{"formula": "monoclinic Ag2CdSiSe2Te2", "sg": "Pc", "xc": "hybrid DFT (HSE06)", "volume [Å³ per atom]": 29}
{"formula": "orthorhombic NbMoCu3Al3", "sg": "Pmm2", "case": "+2.4% strain applied along the [001] axis", "xc": "DFT (r2SCAN)", "volume [Å³ per atom]": 14}
{"formula": "monoclinic ordered SnTe0.125S0.875", "sg": "Cm", "xc": "r²SCAN+rVV10", "volume [Å³ per atom]": 26}
{"formula": "trigonal CrSeS", "sg": "P3m1", "xc": "SCAN+rVV10", "volume [Å³ per atom]": 19}
{"formula": "monoclinic WMo2S3Se3", "sg": "Cm", "xc": "r²SCAN+D3(BJ)", "volume [Å³ per atom]": 19}
{"formula": "tetragonal Cu2Bi2O2SSe", "sg": "P4mm", "xc": "rev-vdW-DF2", "volume [Å³ per atom]": 17}
{"formula": "orthorhombic ordered Sn0.1Ge0.1Si0.8", "sg": "Imm2", "case": "-1% strain applied along the [001] axis", "xc": "GFN1-xTB (tight binding)", "volume [Å³ per atom]": 23}
{"formula": "orthorhombic Rb2CsNbO4", "sg": "Ama2", "xc": "MACE-MPA-0 (machine-learned potential)", "volume [Å³ per atom]": 26}